First-principles data

ordered Ga₀.₈₇₅Al₀.₁₂₅Te (space group No. 156); rVV10; modulus of rigidity (Hill average) 14.95 GPa; aggregate Young's modulus Y (VRH) 37.69 GPa; C11 66.29 GPa; C12 19.65 GPa; C13 11.47 GPa; C33 33.60 GPa
Ti₄GeN₂ (space group No. 63), [100] axis strained uniaxially by +1.5%; GGA-PBEsol; density of states N(E) averaged over approximately EF ± 0.4 eV 0.477 states/eV per atom
In₄NAs₃ (space group No. 25); BEEF-vdW; density of states N(E) averaged over approximately EF ± 0.2 eV 0.050 states/eV per atom
Sc₂CuIn₃ (space group No. 156); r²SCAN; ΔHf -0.4 eV per atom